First-principles data

Compound & Space group & Case & Theory & Result \\
\hline
La2Au3Ga5 & P-4m2 & neutral Ga vacancy (site 2 of 4), 30-atom cell, from the pure elements & r²SCAN & formation enthalpy 0.81 eV \\
Zr$_{2}$NiAsP(11$\bar{2}$0) surface & P6$_{3}$/mmc, #194 & 5.7 Å slab & HSE12 & computed band-gap energy 0.00 eV \\